Calculated properties

AuInPd2 (P4mm) was studied in r²SCAN-L, where its DOS near EF (about ±0.2 eV) equals 0.357 states/eV per atom.

KMg4Sb3 (R-3m) (+1% biaxial strain in the (0001) plane) was studied in WC, where its total energy per atom referenced to zero strain equals 1.619 meV per atom and its average in-plane normal stress (+ tensile, − compressive) equals 0.812 GPa.

Within DFT-PBEsol, Ba3B2Ti3O12 (P-62m) (-0.8% biaxial strain in the (0001) plane) is found to have a total energy per atom referenced to zero strain of 1.455 meV per atom and an average in-plane normal stress (+ tensile, − compressive) of -2.349 GPa.

BaMg2Cu2 (I4/mmm) (-0.75% uniaxial strain along [001]) was studied in DFT-HSE06, where its average volume per atom equals 24.5 Å³ per atom.

CsRbK2Se2 (P4mm) was studied in DFT-r2SCAN, where its effective mass of electrons equals 0.30 m₀.

Within SevenNet-l3i5 (machine-learned potential), In2PtAg (P4/mmm) (remark: doubtful: it relaxed to a cell whose proportions differ from the given one's by over 8%) is found to have a softest optical mode frequency at q = 0 (negative if unstable) of -29.18 cm⁻¹.

Ga4PAsSb2 (Pmm2) was studied in PBEsol+D4+SOC (remark: without LO-TO splitting), where its top zone-centre optical mode equals 330 cm⁻¹.

TaVCu6Zn4 (I4/mmm) (at 5 GPa) was studied in MACE-MPA-0 (machine-learned potential), where its average volume per atom equals 12.7 Å³ per atom.

ZrNb2Si6 (C222) was studied in DFT-HSE06, where its average volume per atom equals 15.0 Å³ per atom.

Sc2TiNbGe2 (P-4m2) was studied in BEEF-vdW, where its calculated bandgap energy equals 0.00 eV.

CaSr3S4 (P4/mmm) (+1.5% biaxial strain in the (100) plane) was studied in DFT (LDA), where its average volume per atom equals 25.5 Å³ per atom.

Within DFT-PBEsol, In4P3Sb (Amm2) is found to have a GH of 27.51 GPa, a polycrystalline Young's modulus (Hill) of 71.32 GPa, a Poisson's ratio νH in the Hill approximation of 0.296, an empirically estimated Vickers hardness of 4.154 GPa, an isotropic aggregate VP of 4.326 km s⁻¹ and a shear sound speed (polycrystalline) of 2.328 km s⁻¹.

Within DFT-PBEsol, Zn4SSeTe2 (P3m1) is found to have a directionally averaged hole effective mass (harmonic mean) of 0.221 m₀, a GH of 26.21 GPa, a polycrystalline Young's modulus (Hill) of 68.34 GPa, an elastic constant C11 of 94.24 GPa and an elastic constant C12 of 41.83 GPa.

Within HSE06+D3, CdPSeTe2 (C2/m) is found to have a density ρ of 5.400 g/cc, a mean NN distance of 2.420 angstrom, a cell length a of 6.760 angstrom, a lattice parameter b of 12.11 angstrom, a c-axis length of 7.251 angstrom and an angle β between the conventional lattice vectors a and c of 98.17 °.

RbKPtH2 (R3m) was studied in r²SCAN+rVV10 (remark: doubtful), where its directionally averaged hole effective mass (harmonic mean) equals 8.845 m₀.

Within PET-OMat-S (machine-learned potential), Sr2CaSnTe4 (P2/m) is found to have a GH of 21.36 GPa, a polycrystalline Young's modulus (Hill) of 53.04 GPa, a Poisson's ratio νH in the Hill approximation of 0.241, an isotropic aggregate VP of 3.570 km s⁻¹, a shear sound speed (polycrystalline) of 2.084 km s⁻¹ and a Debye temperature ΘD from the average sound velocity of 209.1 K.

Within rVV10, In2BaCl2Br2 (C2/m) is found to have a ⟨d⟩ from the Ba site to its 6 NNs of 3.109 angstrom.

Within DFT-PBEsol, Mg2S3O (P2_1) is found to have an average volume per atom of 16.1 Å³ per atom.

Within DFT-PBEsol, HfZr3Nb4N4 (I4mm) is found to have an elastic constant C33 of 399.2 GPa, an elastic constant C44 of 97.63 GPa, a Poisson's ratio νH in the Hill approximation of 0.294, an isotropic aggregate VP of 6.402 km s⁻¹, a shear sound speed (polycrystalline) of 3.456 km s⁻¹ and a Debye temperature ΘD from the average sound velocity of 476.0 K.

Within DFT-PBEsol, Cd3S2Se (Immm) is found to have an E_f of -0.51 eV atom⁻¹.

Zr2AlIn (Pmmm) was studied in HISS (remark: without LO-TO splitting), where its top zone-centre optical mode equals 265 cm⁻¹.

Within DFT-HSE06, Nb3Hg (Pm-3n) is found to have a softest optical mode frequency at q = 0 (negative if unstable) of 26.89 cm⁻¹.

Ca2ZnSn (P4/mmm) was studied in DFT-r2SCAN, where its E_f equals -0.51 eV atom⁻¹.

strontium peroxide (Cmcm) (-2% uniaxial strain along [100]) was studied in DFT-PBEsol, where its static relative permittivity equals 6.9.